* InGaZnO$_{4}$ quenched into the amorphous state at 3 K ps⁻¹, In atom (with a share of the trapped electrons; neighbours O at 2.15, 2.21, 2.22, 2.28 and 2.59 Å; nearest metal In at 2.96 Å; 1.9 Å from the defect) at an O vacancy (charge 0; the missing O was bonded to 2 In and 1 Zn; nearest metals In at 1.8 Å, In at 1.9 Å, Zn at 2.0 Å, Ga at 3.0 Å and Zn at 3.4 Å): LAK ΔSCF on r²SCAN geometries (remark: not checked against measurements; a learned potential made the glass) indium 3d core-level binding energy minus its mean value in the film without defects -0.08 eV
* a-SiO$_{2}$ with 4.1 surface OH sites per nm², etch step (*O)Si(OH)3 + H2O(g) → *OH + Si(OH)4(g) (H2O breaking the last Si-O back bond; once the site has reacted with 2 H2O), Si site with initial Si-O bond lengths of 1.61, 1.61, 1.63 and 1.65 Å, cleavage of the 1.63 Å bond, 1.45 nm² surface cell: HSE06-D3(BJ)//r²SCAN+rVV10 with a CCSD(T) cluster correction (remark: r2SCAN+rVV10 missed its lab check on barriers; a better way to the gas may need less; one patch of a glass that a learned potential made; one site of one small amorphous model; the surface is metastable, as it has a lower form) overall activation energy (maximum energy rise from any state to any later state, desorption included) 1.78 eV
* baddeleyite-type HfO$_{2}$, W atom occupying a Hf lattice site, charge -1, spin 3/2, about C1 symmetry, nucleus: O with 2 Hf at 2.03 to 2.11 Å and 1 W at 2.11 Å, 2.11 Å from the atom with the most spin: PBEsol on HSE06 geometries isotropic hyperfine parameter a for ¹⁷O 2.27 MHz, uniaxial hyperfine constant b of the oxygen-17 nucleus (A∥ = a + 2b) 1.29 MHz, C$_{Q}$(¹⁷O) -2.16 MHz, integrated spin magnetization in the atom's Voronoi volume 0.092 electrons
* silicon (100) surface (2×1) whose dimers each carry one hydrogen atom and one OH group, with all the groups on the same side of the row, F atom (bonded to Si of the surface) of reacted hexafluorobutadiene (split into C4F5 (on Si) and F (on Si)), 0.85 nm⁻² coverage: r²SCAN on r²SCAN+rVV10 geometries (remark: other products may be lower) F Bader charge (ground state) -0.87 e, Bader atomic charge q(F) in the core-hole final state, hole charge counted -0.07 e, extra electrons in the adsorbate's Bader volumes with the core hole relative to the ground state (overestimate of charge transfer) 0.17
* bare Mo(110), reaction Mo(C6H6)2 → C12H11Mo* + H* (by C-H scission), 1.12 nm² cell, gas at 10 Pa: transition-state theory on r²SCAN+rVV10 (remark: this method missed its lab check on sticking probabilities; a structure isn't fully relaxed; assumes that the H is carried off; crowded by its periodic images; the adsorbed molecule has a nearly broken bond) log₁₀ of the net reaction rate per surface site (s⁻¹) at 150 °C, side reactions ignored 0.5, log₁₀ of the net reaction rate per surface site (s⁻¹) at 250 °C, side reactions ignored 2.9, log₁₀ of the net reaction rate per surface site (s⁻¹) at 350 °C, side reactions ignored 4.0, log₁₀ of the net reaction rate per surface site (s⁻¹) at 450 °C, side reactions ignored 4.1
* SiC on Ru(10$\bar{1}$5): optB88-vdW//rev-vdW-DF2 (remark: the same calculation in rev-vdW-DF2 missed its lab check) E$_{f}$ [CH$_{4}$(g)/SiH$_{4}$(g)/H$_{2}$(g) reference] -0.07 eV